DFT results

PBE+D3(BJ) predicts that silica (space group No. 122) (at 8 GPa) has a H − H(Ibam) of -326.5 meV atom⁻¹.